With DD-PBE0, we obtain for monoclinic C₇H₅P (Pc, no. 7) (lattice parameters set to C₇H₅As values) a computed smallest direct gap of 5.558 eV.
Calculations on trigonal Mg₂Li₉GeO₃ (P3̄m1, no. 164) with MACE-MPA-0 (machine-learned potential) yield an elastic constant C11 of -44.45 GPa, an elastic constant C12 of 150.0 GPa, an elastic constant C13 of 11.97 GPa, an elastic constant C33 of 90.87 GPa and an elastic constant C44 of 16.93 GPa.
Calculations on In2ZrTiF10 (C2/m) with DFT-PBEsol yield a volume of 19.4 Å³/atom.
With PET-OMat-S (machine-learned potential), we obtain for CoRuSb2 (P21/m) a bulk modulus of 128 GPa.
With EAM (force field), we obtain for tetragonal Pt₂Ag₇ (I4/mmm, no. 139) a lowest optical phonon at the zone centre (negative if imaginary) of 30.09 cm⁻¹.
With LDA (VWN), we obtain for FeRhPdMn (I-4m2) (at 3 GPa) a density of states within about 0.2 eV of the Fermi level of 0.879 states/eV per atom, a mean Fermi velocity of 2.763 10⁵ m/s and a largest spin moment on one atom of 3.042 μB.
With PET-OMAD-S+D3(BJ) (machine-learned potential), we obtain for Cu2HgGeSe2Te2 (Amm2) a volume of 24.4 Å³/atom.
With r²SCAN50, we obtain for tetragonal Sn₃Sr₄O₁₀ (I4/mmm, no. 139) ((100) plane strained biaxially by +2.4%, remaining dimensions unchanged) a computed smallest direct gap of 6.855 eV.
Calculations on EuNi2In2 (C2/m) with DFT-PBEsol yield a longitudinal speed of sound in a polycrystal of 3.715 km/s, a transverse speed of sound in a polycrystal of 1.875 km/s and an elastic Debye temperature of 231.6 K.
Calculations on orthorhombic Li₅NBr₂ (Immm, no. 71) ((001) plane strained biaxially by +3%, remaining dimensions unchanged) with DFT (LDA) yield a computed band gap of 1.90 eV.
Calculations on monoclinic PbGe₇SeTe₇ (Cm, no. 8) with TASK yield a computed band gap of 0.83 eV.
With DFT-PBEsol, we obtain for hexagonal TaGe₂ (P6₂22, no. 180) a density of states within about 0.2 eV of the Fermi level of 0.371 states/eV per atom.